First-principles data

According to PBEsol ΔSCF on r²SCAN+rVV10 geometries, a C atom (bonded to 2 H and 2 C) of intact adsorbed Si(nPr)(OMe)3 on bare Mo(110) surface (coverage 0.65 per nm²) (remark: its lab check passed, but had no case like this; at best metastable, as a reacted form is lower; the hole is probably overscreened in this small cell; a charge-transfer final state, so the main line may lie higher) has a core-level C 1s binding energy (from the Fermi level, calibrated to one measured line) of 286.52 eV.

According to HSE06 ΔSCF on r²SCAN+rVV10 geometries, a C atom (in C3NiO3; bonded to O and Ni, and to Hf of the surface) of the adsorbed product of the step Ni(CO)4 → Ni(CO)3* + CO on hydroxylated monoclinic HfO2(-111), with 2.3 terminal OH and 2.3 bridging OH per nm² (coverage 0.76 per nm²) (remark: its lab check passed, but had no case like this; the product may have lower forms; less sure, as electrons probably drifted into a level that the hole pulls down) has a core-level C 1s binding energy (from the vacuum level of the adsorbate-free surface, calibrated to one measured line) of 292.71 eV.

According to r²SCAN ΔSCF on r²SCAN+rVV10 geometries, a C atom (bonded to 2 H and 2 C; C-C 1.52 to 1.54 Å) of intact adsorbed (benzene)(1,3-cyclohexadiene)ruthenium on SiO2 (amorphous, dried, strained and exposed Si, free OH: 1.4/nm²) (coverage 0.69 per nm²) (remark: its lab check passed, but had no case like this; one small patch, and a learned potential made the glass; the surface is metastable, as it has a lower form) has a core-level C 1s binding energy (from the vacuum level of the adsorbate-free surface, calibrated to one measured line) of 290.83 eV.

According to r²SCAN ΔSCF on r²SCAN+rVV10 geometries, a C atom (in C10H29N5Ta; bonded to 3 H and N; C-N 1.51 Å; one of 2 alike) of reacted Ta(NMe2)5 (split into C8H23N4Ta (on N and Si), H (on N) and C2H6N (on Si)) on bare β-Si3N4(0001) (coverage 0.67 per nm²) (remark: its lab check passed, but had no case like this; the surface is metastable, as it has a lower form; other products may be lower) has a core-level C 1s binding energy (from the vacuum level of the adsorbate-free surface, calibrated to one measured line) of 290.37 eV.

At the RPBE ΔSCF on r²SCAN+rVV10 geometries level, a C atom (bonded to H and C, and to 3 Ru of the surface) of intact adsorbed dicobalt hexacarbonyl tert-butylacetylene on bare Ru(0001) surface (coverage 0.63 per nm²) (remark: its lab check passed, but had no case like this; partly dissociated, with a bond stretched by over 18%) shows a core-level C 1s binding energy (from the Fermi level, calibrated to one measured line) of 284.07 eV.

At the PBEsol ΔSCF on r²SCAN+rVV10 geometries level, a C atom (bonded to H, N and 2 C; C-N 1.48 Å, C-C 1.53 to 1.54 Å) of intact adsorbed SiH3(NiPr2) on hydroxylated (-111) face of monoclinic-phase ZrO2 bearing 4.5 bridging OH groups per square nanometer (coverage 0.75 per nm²) (remark: its lab check passed, but had no case like this; a bond of the surface opens) shows a core-level C 1s binding energy (from the vacuum level of the adsorbate-free surface, calibrated to one measured line) of 289.98 eV.

At the r²SCAN ΔSCF on r²SCAN+rVV10 geometries level, a C atom (in C11H10Co2O5; bonded to 2 C and 2 Co) of the adsorbed product of the step CCTBA → CO* + C11H10Co2O5* (CCTBA dissociates at its Co-C bond) on bare α-Al2O3(0001) (coverage 0.73 per nm²) (remark: its lab check passed, but had no case like this; the product may have lower forms) shows a core-level C 1s binding energy (from the vacuum level of the adsorbate-free surface, calibrated to one measured line) of 289.65 eV.

According to RPBE ΔSCF on r²SCAN+rVV10 geometries, a C atom (in C6H18HfN3; bonded to 3 H and N; one of 6 alike) of the adsorbed product of the step Hf(NMe2)4 → Hf(NMe2)3* + NMe2* on bare Pt(111) surface (coverage 0.94 per nm²) (remark: its lab check passed, but had no case like this; the program warned about the relaxation's electronic state; the product may have lower forms; the hole is probably overscreened in this small cell; a charge-transfer final state, so the main line may lie higher) has a core-level C 1s binding energy (from the Fermi level, calibrated to one measured line) of 285.70 eV.